Formula  Theory  Unrelaxed work of separation [J/m²]  Spacing [Å]  Work function of the contact [eV]  Change of vacuum level on adding the sheet [eV]
1L-WSe2/VN (100) interface  r2SCAN+rVV10  0.573  3.00  3.79  0.151
1L-HfSe2/Nb (110) interface  r2SCAN+rVV10  1.76  2.22  4.70  0.0675
1L-HfS2/Ni (111) interface  r2SCAN+rVV10  1.30  2.02  5.03  0.0845
1L-MoS2/Ni (100) interface  r2SCAN+rVV10  1.91  1.95  5.06  -0.112